Experiment gives GaSe (hexagonal (lamellar)) a density of 5.01 g/cm³.
Q: What does r²SCAN+rVV10 give for ε-GaSe?
A: The energy above hull is 0.0 meV/atom, the cohesive energy is 3.54 eV/atom and the density is 5.04 g/cm³.